{"compound": "Cu3Au-type MnNi3", "system": "transition: Curie", "method": "r²SCAN linear response", "mean-field Curie temperature by linear response [K]": 1801, "Curie-Weiss temperature by linear response [K]": 1801, "magnon bandwidth by linear response [meV]": 242}